ε-TaN(10-11) surface reaction TaBr<sub>5</sub>(ad) + H(ad) → TaBr<sub>4</sub>(ad) + HBr(ad) (N termination); harmonic transition-state theory on optB88-vdW//rev-vdW-DF2 (remark: the same calculation in rev-vdW-DF2 missed its lab check on barriers; only an estimate, as no saddle converged; a reactant or product has no intact minimum); log10(k<sub>rev</sub>/s⁻¹) at 300 °C, per site at unit coverages: -1.0